Computed values

| formula | symmetry | method | modulus of rigidity (G) [GPa] | Young's modulus (Y) [GPa] |
|---|---|---|---|---|
| LiTa27O27 | P4/mmm | DFT (r2SCAN) | 177 | 438 |
| CrB-type nickel monoboride | - | DFT (r2SCAN) | 121 | 318 |
| Ti17W16B32C17 | P-6m2 | DFT (r2SCAN) | 268.7 | 626 |
| Li-Co-Rh-Ga compound Li$_2$Co$_2$Rh$_2$Ga$_5$ | R-3m | DFT (r2SCAN) | 60 | 153 |
| Li$_{10}$MnVO$_7$ (lithium manganese vanadium oxide) | P3m1 | r²SCAN+U | 76 | 183 |
| Cu$_2$FeAlO$_4$ (copper iron aluminum oxide) | P-3m1 | r²SCAN+U | 63 | 169 |
| MnF3 | I41/a | r²SCAN+U | 27 | 68 |
| Ag$_2$BeF$_6$ (silver beryllium fluoride) | P2/c | DFT (r2SCAN) | 24 | 62 |
| Ti5Mn3C | P4/mmm | DFT (PBEsol) | 75 | 200 |
| Pb$_2$ReO$_4$ (lead rhenium oxide) | Pbam | DFT (r2SCAN) | 27 | 71 |
| Ca$_3$LaAs$_3$ (calcium lanthanum arsenide) | P2$_1$3 | DFT (r2SCAN) | 31 | 77 |
| MoRe$_3$C$_2$ (molybdenum rhenium carbide) | P-6m2 | DFT (r2SCAN) | 258.5 | 637 |